[HSE06 hybrid DFT] Ga vacancy near the Al2O3/In0.5Ga0.5As(001) (As-terminated) interface, d = 8.3 Å from interface 1 on the In0.5Ga0.5As side, upper In0.5Ga0.5As (001) face with As termination contacting Al2O3, 4×As coordination (remark: one site in one model; a metastable level; not converged with the cell's size; this method missed its lab check): optical (vertical) defect level for charge -2 → -3, referenced to the valence band edge of In0.5Ga0.5As = 0.81 eV, reorganisation energy released in charge state -3 after vertical charge transition from -2 = 0.29 eV, optical (vertical) defect level for charge -3 → -2, referenced to the valence band edge of In0.5Ga0.5As = 0.37 eV, reorganisation energy released in charge state -2 after vertical charge transition from -3 = 0.14 eV, ΔQ (-2/-3) = 4.4 amu^½ Å
[HSE06 hybrid DFT] an In vacancy near the interface of pseudomorphic In0.5Ga0.5As on InP(001), 5.1 Å into the In0.5Ga0.5As from interface 1, at a site bonded to 4 As (remark: one site in one model; a metastable level; the defect moves or rebonds away from this site; this method missed its lab check; includes rebonding): optical (vertical) defect level for charge 0 → -1, referenced to the valence band edge of In0.5Ga0.5As = 0.88 eV, reorganisation energy released in charge state -1 after vertical charge transition from 0 = 0.57 eV, ΔQ (0/-1) = 22.8 amu^½ Å